Relaxed structures from a DFT study of the step O-HfCl3* + tBuOH → O-HfCl2(OtBu)* + HCl (earlier: HfCl4 binds at O-H and loses Cl as HCl) on α-cristobalite SiO2(101) with 4.9 single silanols per nm²

They can include metastable forms, forms that only their symmetry keeps from distorting, and reference structures, such as a clean host or a free molecule. Many lattices were held, and may come from another functional. Learned potentials proposed many of the starting structures, and made any amorphous part.

A slab (4 C, 2 Cl, 24 H, 1 Hf, 65 O and 32 Si atoms), relaxed in r2SCAN+rVV10 with the first 40 atoms held:
128
Lattice="12.8567 0 0 -2.0524 12.6918 0 0 0 22" pbc="T T F"
H 7.08 2.814 4.75
H 3.353 5.987 4.75
H -0.375 9.16 4.75
H 8.755 12.333 4.75
H 1.73 0.184 5.224
H 10.859 3.357 5.224
H 7.132 6.53 5.224
H 3.405 9.703 5.224
O 5.86 1.102 6.082
Si 6.589 2.542 6.105
O 2.133 4.275 6.082
Si 2.862 5.715 6.105
O 11.262 7.448 6.082
Si -0.866 8.888 6.105
O 7.535 10.621 6.082
Si 8.264 12.061 6.105
O 9.267 0.518 6.524
O 5.539 3.691 6.524
O 1.812 6.864 6.524
O 10.941 10.037 6.524
Si 2.254 0.295 6.593
O 0 2.816 6.648
Si 11.383 3.467 6.593
O 9.129 5.989 6.648
Si 7.656 6.64 6.593
O 5.402 9.162 6.648
Si 3.929 9.813 6.593
O 1.675 12.335 6.648
O 2.383 1.84 7.04
O 11.512 5.013 7.04
O 7.785 8.186 7.04
O 4.058 11.358 7.04
Si 5.232 0.017 7.095
Si 1.505 3.19 7.095
Si 10.634 6.363 7.095
Si 6.907 9.536 7.095
O 7.806 2.577 7.164
O 4.078 5.75 7.164
O 0.351 8.923 7.164
O 9.481 12.096 7.164
Si 9.106 1.719 7.604
O 10.409 2.674 7.618
Si 5.379 4.895 7.603
O 6.683 5.848 7.616
Si 1.646 8.063 7.597
O 2.953 9.017 7.619
Si 10.783 11.238 7.602
O -0.773 12.196 7.615
O 5.242 0.659 8.577
O 1.539 3.83 8.573
O 10.644 6.999 8.577
O 6.946 10.17 8.58
O 8.915 1.144 9.107
O 5.184 4.347 9.111
O 1.408 7.456 9.073
O 10.607 10.66 9.098
Si 4.578 0.412 10.025
O 0.075 2.156 9.969
Si 0.863 3.572 10.01
O 9.231 5.321 10.021
Si 9.999 6.751 10.034
O 5.511 8.473 9.965
Si 6.304 9.884 10.028
O 1.758 11.679 10.004
O -0.161 4.775 10.339
O 3.581 1.619 10.397
O 8.976 7.95 10.384
O 5.262 11.079 10.374
Si 9.413 1.34 10.639
Si 5.664 4.544 10.646
Si 1.923 7.646 10.592
Si -1.758 10.871 10.629
O 3.397 7.005 10.758
O 10.885 0.732 10.872
O 7.133 3.918 10.868
O -0.293 10.237 10.868
O 9.496 2.896 11.048
O 2.076 9.211 10.956
O -1.626 12.439 10.998
O 5.773 0.413 11.127
Si 12.435 1.115 11.115
O 2.01 3.583 11.148
Si 8.676 4.287 11.147
O 5.777 6.099 11.083
O 11.177 6.775 11.14
Si 4.91 7.464 11.082
Si 1.259 10.598 11.113
O 7.444 9.901 11.168
Si 3.344 2.756 11.54
Si -0.379 5.889 11.499
Si 8.801 9.08 11.543
Si 5.036 12.247 11.457
O 8.373 0.518 11.587
O 4.616 3.758 11.591
O 0.907 6.872 11.584
O 10.035 10.12 11.576
O 5.062 8.3 12.47
O -0.207 1.806 12.575
O 8.837 4.956 12.621
O 1.598 11.208 12.567
O -0.725 5.159 12.911
O 4.671 11.506 12.909
H 0.67 1.698 12.972
O 3.031 2.108 12.984
H -0.378 4.27 13.05
H 9.74 5.057 12.952
O 8.703 8.42 13.012
H 8.279 7.561 13.094
H 5.092 10.64 13.053
H 4.561 8.091 13.266
H 3.762 1.655 13.463
H 6.161 3.084 13.553
H 7.456 1.876 13.676
Hf 2.654 11.562 14.145
O 5.077 0.772 14.217
C 6.756 2.489 14.251
H 7.335 3.172 14.877
C 5.852 1.62 15.109
Cl 3.803 9.669 15.084
H 4.284 3.105 15.247
H 7.342 0.078 15.437
Cl 0.963 11.565 15.775
C 4.865 2.458 15.909
C 6.662 0.707 16.022
H 4.177 1.814 16.461
H 6.002 0.069 16.622
H 5.401 3.089 16.622
H 7.27 1.292 16.717

A slab (4 C, 2 Cl, 24 H, 1 Hf, 65 O and 32 Si atoms), relaxed in rev-vdW-DF2 with the first 40 atoms held:
128
Lattice="12.8567 0 0 -2.0524 12.6918 0 0 0 22" pbc="T T F"
H 7.08 2.814 4.75
H 3.353 5.987 4.75
H -0.375 9.16 4.75
H 8.755 12.333 4.75
H 1.73 0.184 5.224
H 10.859 3.357 5.224
H 7.132 6.53 5.224
H 3.405 9.703 5.224
O 5.86 1.102 6.082
Si 6.589 2.542 6.105
O 2.133 4.275 6.082
Si 2.862 5.715 6.105
O 11.262 7.448 6.082
Si -0.866 8.888 6.105
O 7.535 10.621 6.082
Si 8.264 12.061 6.105
O 9.267 0.518 6.524
O 5.539 3.691 6.524
O 1.812 6.864 6.524
O 10.941 10.037 6.524
Si 2.254 0.295 6.593
O 0 2.816 6.648
Si 11.383 3.467 6.593
O 9.129 5.989 6.648
Si 7.656 6.64 6.593
O 5.402 9.162 6.648
Si 3.929 9.813 6.593
O 1.675 12.335 6.648
O 2.383 1.84 7.04
O 11.512 5.013 7.04
O 7.785 8.186 7.04
O 4.058 11.358 7.04
Si 5.232 0.017 7.095
Si 1.505 3.19 7.095
Si 10.634 6.363 7.095
Si 6.907 9.536 7.095
O 7.806 2.577 7.164
O 4.078 5.75 7.164
O 0.351 8.923 7.164
O 9.481 12.096 7.164
Si 9.107 1.714 7.627
O 10.418 2.675 7.649
Si 5.38 4.891 7.626
O 6.693 5.849 7.648
Si 1.647 8.058 7.619
Si 10.783 11.233 7.624
O -0.763 12.196 7.647
O 2.962 9.017 7.65
O 5.243 0.665 8.591
O 1.541 3.836 8.586
O 10.65 7.015 8.585
O 6.95 10.177 8.593
O 8.904 1.131 9.14
O 5.174 4.334 9.143
O 1.39 7.439 9.102
O 10.585 10.644 9.127
Si 4.567 0.411 10.046
O 0.078 2.134 9.993
Si 0.855 3.57 10.031
O 9.235 5.302 10.02
Si 9.989 6.754 10.044
O 5.503 8.463 9.988
Si 6.295 9.889 10.048
O 1.755 11.659 10.023
O 3.546 1.619 10.411
O -0.196 4.77 10.353
O 8.937 7.945 10.393
O 5.232 11.088 10.383
Si 1.926 7.619 10.63
Si 9.421 1.319 10.681
Si 5.674 4.526 10.687
Si 11.098 10.841 10.667
O 3.402 6.947 10.779
O 10.895 0.679 10.908
O 7.148 3.877 10.904
O -0.291 10.171 10.884
O 2.112 9.19 11.004
O -1.588 12.415 11.05
O 9.542 2.885 11.1
O 5.811 6.089 11.138
Si 4.912 7.449 11.123
Si 1.262 10.573 11.148
O 5.755 0.436 11.174
Si 12.449 1.091 11.161
O 1.999 3.609 11.189
Si 8.697 4.277 11.179
O 11.162 6.801 11.174
O 7.428 9.924 11.213
Si -0.403 5.88 11.536
Si 5.017 12.242 11.501
O 8.369 0.512 11.65
Si 3.329 2.75 11.581
O 0.906 6.85 11.644
Si 8.775 9.062 11.585
O 10.029 10.098 11.635
O 4.624 3.741 11.652
O 5.035 8.309 12.514
O -0.201 1.798 12.63
O 1.571 11.199 12.614
O 8.866 4.979 12.654
O -0.787 5.135 12.948
H 0.688 1.691 13.028
O 2.997 2.088 13.03
H 9.784 5.026 12.994
O 8.642 8.367 13.05
O 4.644 11.477 12.954
H -0.435 4.235 13.086
H 8.406 7.423 13.083
H 5.054 10.589 13.071
H 4.572 8.05 13.331
H 3.734 1.631 13.521
H 6.143 3.068 13.636
H 7.445 1.851 13.788
Hf 2.608 11.535 14.221
O 5.043 0.751 14.317
C 6.732 2.474 14.351
H 7.31 3.169 14.982
C 5.816 1.611 15.213
Cl 3.772 9.659 15.18
H 4.238 3.107 15.325
H 7.316 0.069 15.571
Cl 0.88 11.526 15.821
C 4.82 2.46 16
C 6.624 0.707 16.146
H 4.121 1.818 16.559
H 5.355 3.104 16.716
H 5.957 0.069 16.753
H 7.227 1.309 16.844

A slab (4 C, 2 Cl, 24 H, 1 Hf, 65 O and 32 Si atoms), relaxed in PBEsol with the first 40 atoms held:
128
Lattice="12.8567 0 0 -2.0524 12.6918 0 0 0 22" pbc="T T F"
H 7.08 2.814 4.75
H 3.353 5.987 4.75
H -0.375 9.16 4.75
H 8.755 12.333 4.75
H 1.73 0.184 5.224
H 10.859 3.357 5.224
H 7.132 6.53 5.224
H 3.405 9.703 5.224
O 5.86 1.102 6.082
Si 6.589 2.542 6.105
O 2.133 4.275 6.082
Si 2.862 5.715 6.105
O 11.262 7.448 6.082
Si -0.866 8.888 6.105
O 7.535 10.621 6.082
Si 8.264 12.061 6.105
O 9.267 0.518 6.524
O 5.539 3.691 6.524
O 1.812 6.864 6.524
O 10.941 10.037 6.524
Si 2.254 0.295 6.593
O 0 2.816 6.648
Si 11.383 3.467 6.593
O 9.129 5.989 6.648
Si 7.656 6.64 6.593
O 5.402 9.162 6.648
Si 3.929 9.813 6.593
O 1.675 12.335 6.648
O 2.383 1.84 7.04
O 11.512 5.013 7.04
O 7.785 8.186 7.04
O 4.058 11.358 7.04
Si 5.232 0.017 7.095
Si 1.505 3.19 7.095
Si 10.634 6.363 7.095
Si 6.907 9.536 7.095
O 7.806 2.577 7.164
O 4.078 5.75 7.164
O 0.351 8.923 7.164
O 9.481 12.096 7.164
Si 9.109 1.717 7.622
O 10.416 2.675 7.637
Si 5.382 4.895 7.623
O 6.691 5.849 7.634
Si 1.647 8.06 7.613
O 2.959 9.017 7.639
Si 10.785 11.237 7.619
O -0.765 12.196 7.635
O 5.232 0.643 8.596
O 1.546 3.828 8.584
O 10.66 7.007 8.581
O 6.943 10.163 8.596
O 8.921 1.158 9.144
O 1.393 7.454 9.098
O 10.595 10.676 9.13
O 5.201 4.373 9.154
O 0.076 2.137 9.984
Si 0.859 3.564 10.024
O 9.211 5.319 10
Si 9.988 6.752 10.03
O 5.47 8.481 9.988
Si 4.566 0.414 10.055
Si 6.293 9.884 10.052
O 1.732 11.68 10.068
O -0.189 4.765 10.333
O 3.572 1.64 10.411
O 8.958 7.958 10.364
O 5.259 11.1 10.394
Si 1.892 7.635 10.634
Si 9.401 1.363 10.692
Si 5.654 4.583 10.709
Si 11.067 10.873 10.679
O 3.369 6.99 10.812
O -0.324 10.224 10.929
O 10.876 0.756 10.962
O 7.129 3.967 10.979
O 2.05 9.202 11.015
O 9.49 2.923 11.111
Si 4.873 7.5 11.145
O -1.643 12.44 11.082
O 5.76 0.435 11.169
Si 12.437 1.136 11.179
O 1.997 3.604 11.18
Si 8.688 4.334 11.195
O 5.758 6.138 11.174
O 11.152 6.781 11.164
O 7.422 9.894 11.214
Si 1.231 10.593 11.18
Si -0.414 5.862 11.517
Si 5.023 12.253 11.501
O 8.356 0.541 11.65
Si 3.333 2.763 11.578
O 4.606 3.773 11.649
O 0.877 6.847 11.633
Si 8.775 9.045 11.572
O 10.001 10.111 11.626
O 5.002 8.395 12.505
O -0.166 1.874 12.623
O 8.951 5.061 12.642
O 1.567 11.185 12.653
O -0.81 5.095 12.912
H 9.895 5.072 12.922
H 0.751 1.804 12.968
O 2.996 2.103 13.02
H -0.493 4.173 13.002
H 8.568 7.344 13.014
O 8.646 8.317 13.014
H 5.02 10.585 13.048
O 4.644 11.494 12.953
H 4.525 8.206 13.337
H 3.726 1.618 13.513
H 6.07 3.111 13.799
H 7.362 1.878 13.912
Hf 2.642 11.52 14.216
O 4.955 0.759 14.296
C 6.633 2.467 14.494
Cl 3.836 9.631 15.114
H 7.193 3.115 15.189
C 5.69 1.557 15.263
H 4.105 3.032 15.411
H 5.121 12.682 15.569
Cl 0.997 11.411 15.88
C 4.674 2.353 16.067
C 6.458 0.593 16.159
H 3.965 1.676 16.572
H 3.712 12.613 16.703
H 5.185 2.961 16.832
H 7.041 1.135 16.922
